Simulation summary

orthorhombic BiNbTi₅Zr [Amm2] by DFT-r2SCAN => ΘD (elastic) 302.0 K
monoclinic La₂C₂N₄ClF [Pm] by PET-MAD-S 1.6 (machine-learned potential) => ΘD (elastic) 362.1 K
rhombohedral Zn₂Be₂MgS₅ [R3m] by DFT-PBEsol => ΘD (elastic) 412.4 K
HfGeO4 [I41/amd] by DFT-PBEsol => ΘD (elastic) 513.0 K